First-principles data

[PBEsol + Landauer transport] Ag at the Σ3 (110) twist grain boundary in bcc Mo, substituting for Mo, 4.75 solute atoms per nm² (remark: the same calculation in r2SCAN missed its lab check on pure metals' clean boundaries; may not be converged): ΔRA relative to the clean boundary = 0.253 fΩ m², specific resistance = 0.994 fΩ m², mean electron reflectivity = 54.4 %, Landauer conductance per unit cross-sectional area = 0.5467 ×10¹⁵ S/m²
[r2SCAN + Landauer transport] Ti on the Ni site at the Σ3 (111)[1-10] symmetric tilt grain boundary of CsCl-type NiAl, 3.52 solute atoms per nm² (remark: this method missed its lab check on pure metals' clean boundaries; the solute changed the boundary's structure; may not be converged): ΔRA relative to the clean boundary = 0.98 fΩ m², specific resistance = 1.68 fΩ m², mean electron reflectivity = 64.5 %, Landauer conductance per unit cross-sectional area = 0.3837 ×10¹⁵ S/m²
[PBEsol with spin–orbit coupling + Landauer transport] silicon-containing [1-10] symmetric tilt boundary Σ11(113) in bcc tungsten, substituting for W, 1.0 solute atoms per nm² (remark: the same calculation in r2SCAN missed its lab check on pure metals' clean boundaries; may not be converged): ΔRA relative to the clean boundary = 0.020 fΩ m², specific resistance = 1.55 fΩ m², mean electron reflectivity = 55.3 %, Landauer conductance per unit cross-sectional area = 0.3575 ×10¹⁵ S/m²
[PBEsol + Landauer transport] Mo replacing Si at a (101) twin boundary in NiSi (MnP-type), 1.98 solute atoms per nm² (remark: the same calculation in r2SCAN missed its lab check on pure metals' clean boundaries; a lower structure may exist; may not be converged): ΔRA relative to the clean boundary = 0.75 fΩ m², specific resistance = 2.35 fΩ m², mean electron reflectivity = 59.9 %, Landauer conductance per unit cross-sectional area = 0.2542 ×10¹⁵ S/m²
[LDA + Landauer transport] Mn substituting for Sc at the Σ11 (113)[1-10] symmetric tilt grain boundary of L1₂ Al3Sc, 0.9 solute atoms per nm² (remark: the same calculation in r2SCAN missed its lab check on pure metals' clean boundaries; what a magnetic solute adds depends strongly on the functional; may not be converged): ΔRA relative to the clean boundary = 0.020 fΩ m², specific resistance = 1.73 fΩ m², mean electron reflectivity = 49.8 %, Landauer conductance per unit cross-sectional area = 0.2877 ×10¹⁵ S/m²
[r2SCAN + Landauer transport] Zn substituting for Al at the Σ3 (111)[1-10] symmetric tilt grain boundary in CsCl-type RuAl, 6.49 solute atoms per nm² (remark: this method missed its lab check on pure metals' clean boundaries; may not be converged): ΔRA relative to the clean boundary = -0.18 fΩ m², specific resistance = 1.33 fΩ m², mean electron reflectivity = 64.8 %, Landauer conductance per unit cross-sectional area = 0.4883 ×10¹⁵ S/m²
[PBEsol + Landauer transport] Cl at the (10-13)[1-210] symmetric tilt grain boundary in hcp Ru, substituting for Ru, 4.5 solute atoms per nm² (remark: the same calculation in r2SCAN missed its lab check on pure metals' clean boundaries; may not be converged): ΔRA relative to the clean boundary = 0.297 fΩ m², specific resistance = 0.617 fΩ m², mean electron reflectivity = 51.9 %, Landauer conductance per unit cross-sectional area = 0.8411 ×10¹⁵ S/m²
[LAK + Landauer transport] Mo substituting for Si at the (131) twin boundary in C54 TiSi2, 1.37 solute atoms per nm², with a the shortest axis and c the longest (remark: the same calculation in r2SCAN missed its lab check on pure metals' clean boundaries; may not be converged): ΔRA relative to the clean boundary = 0 fΩ m², specific resistance = 1.91 fΩ m², mean electron reflectivity = 54.5 %, Landauer conductance per unit cross-sectional area = 0.2859 ×10¹⁵ S/m²
[r2SCAN + Landauer transport] Ti at the Σ11 (332)[1-10] symmetric tilt grain boundary in fcc Cu, substituting for Cu, 3.34 solute atoms per nm² (remark: this method missed its lab check on pure metals' clean boundaries; may not be converged): ΔRA relative to the clean boundary = 0.231 fΩ m², specific resistance = 0.413 fΩ m², mean electron reflectivity = 31.7 %, Landauer conductance per unit cross-sectional area = 0.7667 ×10¹⁵ S/m²
[LAK + Landauer transport] Ag substituting for Cu at the Σ5 (310)[001] symmetric tilt grain boundary in θ-CuAl2, 2.2 solute atoms per nm² (remark: the same calculation in r2SCAN missed its lab check on pure metals' clean boundaries; may include another fault beside the boundary; may not be converged): ΔRA relative to the clean boundary = 0.003 fΩ m², specific resistance = 0.527 fΩ m², mean electron reflectivity = 32.4 %, Landauer conductance per unit cross-sectional area = 0.6146 ×10¹⁵ S/m²
[LAK + Landauer transport] Si at the Σ19 (331)[1-10] symmetric tilt grain boundary in fcc Al, substituting for Al, 2.88 solute atoms per nm² (remark: the same calculation in r2SCAN missed its lab check on pure metals' clean boundaries; may not be converged): ΔRA relative to the clean boundary = 0.011 fΩ m², specific resistance = 0.393 fΩ m², mean electron reflectivity = 34.6 %, Landauer conductance per unit cross-sectional area = 0.8801 ×10¹⁵ S/m²
[r2SCAN + Landauer transport] O-decorated Σ3(112)/[1-10] STGB in fcc-Ir, interstitial, 2.76 solute atoms per nm² (remark: this method missed its lab check on pure metals' clean boundaries; may not be converged): ΔRA relative to the clean boundary = -0.009 fΩ m², specific resistance = 0.566 fΩ m², mean electron reflectivity = 53.0 %, Landauer conductance per unit cross-sectional area = 0.9377 ×10¹⁵ S/m²
[PBEsol + Landauer transport] Mn-decorated Σ3(112)/[1-10] STGB in fcc-Rh, substituting for Rh, 1.41 solute atoms per nm² (remark: the same calculation in r2SCAN missed its lab check on pure metals' clean boundaries; the solute hardly binds there; the solute's site lies off the boundary plane; what a magnetic solute adds depends strongly on the functional; may not be converged): ΔRA relative to the clean boundary = 0.039 fΩ m², specific resistance = 0.425 fΩ m², mean electron reflectivity = 49.4 %, Landauer conductance per unit cross-sectional area = 1.162 ×10¹⁵ S/m²